Computed values

r2SCAN predicts that monoclinic ScTiMo2C3 (Cm, no. 8) has a Ti NQCC (absolute value) of 25.8 MHz and a highest Ti NQR frequency of 5.08 MHz.
r2SCAN gives CsBiBrF3 (C2/m) a Bi NQCC (absolute value) of 406 MHz, a highest Bi NQR frequency of 63.1 MHz, an electric field gradient (EFG) V_zz at bromine nuclei of 8.02 ×10²¹ V/m², an asymmetry parameter of the electric field gradient at Br of 0.14, a Br NQCC (absolute value) of 59.8 MHz and a highest Br NQR frequency of 30.0 MHz.
r²SCAN+rVV10 gives orthorhombic Tl2BiSbSe4 (Imma, no. 74) a Sb NQCC (absolute value) of 34.2 MHz and a highest Sb NQR frequency of 10.2 MHz.
r²SCAN+rVV10 gives tetragonal K2Sc2Sb2O (I4/mmm, no. 139) a Sc NQCC (absolute value) of 10.6 MHz, a highest Sc NQR frequency of 2.06 MHz, an electric field gradient (EFG) V_zz at antimony nuclei of 0.98 ×10²¹ V/m², an asymmetry parameter of the electric field gradient at Sb of 0.00, a Sb NQCC (absolute value) of 12.8 MHz and a highest Sb NQR frequency of 3.85 MHz.
r2SCAN predicts that La4Re6O19 (I23) has a Re NQCC (absolute value) of 312 MHz and a highest Re NQR frequency of 86.6 MHz.
r2SCAN predicts that K3PdHS2O6Cl2 (Cmc21) has a S NQCC (absolute value) of 14.8 MHz, a highest S NQR frequency of 7.64 MHz, an electric field gradient (EFG) V_zz at chlorine nuclei of 12.9 ×10²¹ V/m², an asymmetry parameter of the electric field gradient at Cl of 0.23, a Cl NQCC (absolute value) of 25.5 MHz and a highest Cl NQR frequency of 12.9 MHz.
r2SCAN predicts that Na3AsS3 (P213) has a S NQCC (absolute value) of 27.1 MHz and a highest S NQR frequency of 13.6 MHz.
r2SCAN gives rhombohedral Sr2Pd6Si (R-3m, no. 166) a Pd NQCC (absolute value) of 135 MHz, a highest Pd NQR frequency of 40.5 MHz, an electric field gradient (EFG) V_zz at silicon nuclei of -3.10 ×10²¹ V/m² and an asymmetry parameter of the electric field gradient at Si of 0.00.
r2SCAN predicts that orthorhombic Ni5AlAs2 (Immm, no. 71) has an As NQCC (absolute value) of 90.3 MHz and a highest As NQR frequency of 45.7 MHz.
r2SCAN predicts that tetragonal BaCu2S2 (I41/amd, no. 141) has a Cu NQCC (absolute value) of 55.7 MHz, a highest Cu NQR frequency of 28.0 MHz, an electric field gradient (EFG) V_zz at sulfur nuclei of -4.12 ×10²¹ V/m², an asymmetry parameter of the electric field gradient at S of 0.44, a S NQCC (absolute value) of 6.91 MHz and a highest S NQR frequency of 3.56 MHz.
r2SCAN gives CrCoP (P-62m) a Co NQCC (absolute value) of 23.5 MHz and a highest Co NQR frequency of 5.00 MHz.
r²SCAN+U predicts that tetragonal CsK2UF8 (I4/mmm, no. 139) has a K NQCC (absolute value) of 0.949 MHz, a highest K NQR frequency of 0.475 MHz, an electric field gradient (EFG) V_zz at fluorine nuclei of 5.82 ×10²¹ V/m² and an asymmetry parameter of the electric field gradient at F of 0.06.
r²SCAN+rVV10 predicts that trigonal Y2PI2 (P-3m1, no. 164) has an I NQCC (absolute value) of 86.8 MHz and a highest I NQR frequency of 26.0 MHz.
r2SCAN gives trigonal Hf3NbAl2 (P-3m1, no. 164) an Al NQCC (absolute value) of 1.87 MHz and a highest Al NQR frequency of 0.560 MHz.
r²SCAN+rVV10 gives orthorhombic indium monobromide (InBr) (Cmcm, no. 63) a Br NQCC (absolute value) of 5.75 MHz and a highest Br NQR frequency of 2.90 MHz.
r2SCAN gives tetragonal Ti2NbCu (P4/mmm, no. 123) a Nb NQCC (absolute value) of 46.8 MHz, a highest Nb NQR frequency of 7.79 MHz, an electric field gradient (EFG) V_zz at copper nuclei of -2.48 ×10²¹ V/m², an asymmetry parameter of the electric field gradient at Cu of 0.00, a Cu NQCC (absolute value) of 13.2 MHz and a highest Cu NQR frequency of 6.61 MHz.
r²SCAN+rVV10 predicts that C13H9AlBCl6N (P-1) has an Al NQCC (absolute value) of 1.61 MHz, a highest Al NQR frequency of 0.440 MHz, an electric field gradient (EFG) V_zz at boron nuclei of 2.97 ×10²¹ V/m², an asymmetry parameter of the electric field gradient at B of 0.15, a B NQCC (absolute value) of 2.91 MHz and a highest B NQR frequency of 1.46 MHz.
r2SCAN predicts that tetragonal La2Cu4ZnGe3 (P-4m2, no. 115) has a Zn NQCC (absolute value) of 7.04 MHz and a highest Zn NQR frequency of 2.11 MHz.
r²SCAN+rVV10 predicts that trigonal NaAgReCl6 (P-31c, no. 163) has a Cl NQCC (absolute value) of 31.3 MHz and a highest Cl NQR frequency of 16.0 MHz.
r²SCAN+rVV10 predicts that CsC4O3SF9 (P21) has a S NQCC (absolute value) of 3.84 MHz and a highest S NQR frequency of 1.92 MHz.
r²SCAN+rVV10 gives orthorhombic Cs2NaLuAs2 (Ibam, no. 72) a Na NQCC (absolute value) of 2.28 MHz, a highest Na NQR frequency of 1.30 MHz, an electric field gradient (EFG) V_zz at lutetium nuclei of -13.4 ×10²¹ V/m², an asymmetry parameter of the electric field gradient at Lu of 0.52, a Lu NQCC (absolute value) of 1134 MHz and a highest Lu NQR frequency of 236 MHz.
r2SCAN predicts that Sc2Pt3CuSi4 (P-4m2) has a Cu NQCC (absolute value) of 4.05 MHz and a highest Cu NQR frequency of 2.02 MHz.
r2SCAN gives tetragonal Ba2CaO2F2 (I4/mmm, no. 139) a Ca NQCC (absolute value) of 8.44 MHz, a highest Ca NQR frequency of 1.81 MHz, an electric field gradient (EFG) V_zz at oxygen nuclei of -4.43 ×10²¹ V/m², an asymmetry parameter of the electric field gradient at O of 0.10, an O NQCC (absolute value) of 2.74 MHz and a highest O NQR frequency of 0.821 MHz.
r2SCAN predicts that tetragonal BaSrBiO4 (I4mm, no. 107) has a Sr NQCC (absolute value) of 52.2 MHz, a highest Sr NQR frequency of 8.70 MHz, an electric field gradient (EFG) V_zz at bismuth nuclei of -10.6 ×10²¹ V/m², an asymmetry parameter of the electric field gradient at Bi of 0.00, a Bi NQCC (absolute value) of 109 MHz and a highest Bi NQR frequency of 18.1 MHz.
r2SCAN gives MgPtCuZn (I-4m2) a Cu NQCC (absolute value) of 20.4 MHz, a highest Cu NQR frequency of 10.2 MHz, an electric field gradient (EFG) V_zz at zinc nuclei of -2.03 ×10²¹ V/m², an asymmetry parameter of the electric field gradient at Zn of 0.00, a Zn NQCC (absolute value) of 6.00 MHz and a highest Zn NQR frequency of 1.80 MHz.
r²SCAN+U+rVV10 predicts that monoclinic K2NaCu2Br6 (C2/m, no. 12) has a Na NQCC (absolute value) of 1.20 MHz, a highest Na NQR frequency of 0.647 MHz, an electric field gradient (EFG) V_zz at copper nuclei of -3.71 ×10²¹ V/m², an asymmetry parameter of the electric field gradient at Cu of 0.62, a Cu NQCC (absolute value) of 19.8 MHz and a highest Cu NQR frequency of 10.5 MHz.
r²SCAN+rVV10 gives cubic NiTh6Cl15 (Im-3m, no. 229) a Th NQCC (absolute value) of 1329 MHz and a highest Th NQR frequency of 398 MHz.
r²SCAN+rVV10 predicts that rhombohedral Ca2NiGe (R3m, no. 160) has a Ge NQCC (absolute value) of 40.9 MHz and a highest Ge NQR frequency of 6.81 MHz.
r2SCAN predicts that tetragonal CoPtZn2 (P4/mmm, no. 123) has a Zn NQCC (absolute value) of 8.11 MHz and a highest Zn NQR frequency of 2.24 MHz.
r²SCAN+rVV10 gives Sr2YbAsCl3 (P4/mmm) an As NQCC (absolute value) of 23.6 MHz and a highest As NQR frequency of 11.8 MHz.
r²SCAN+U+rVV10 predicts that trigonal CsCrVCl6 (P312, no. 149) has a Cr NQCC (absolute value) of 1.26 MHz, a highest Cr NQR frequency of 0.632 MHz, an electric field gradient (EFG) V_zz at vanadium nuclei of 0.55 ×10²¹ V/m², an asymmetry parameter of the electric field gradient at V of 0.00, a V NQCC (absolute value) of 0.693 MHz and a highest V NQR frequency of 0.149 MHz.
r2SCAN predicts that Bi6VO12 (R-3) has a V NQCC (absolute value) of 0.433 MHz and a highest V NQR frequency of 0.093 MHz.